monoclinic (P21/c) Hf0.5Zr0.5O2 with Y on 3.12% of the cation sites, Gd on 3.12% of the cation sites and compensating vacancies on 1.56% of the O sites, stress-free, one quasi-random Hf15Zr15YGdO63 cell by DFT-PBEsol (remark: not checked against measurements) → energy above the polar orthorhombic phase (Pca2_1) -43.5 meV per formula unit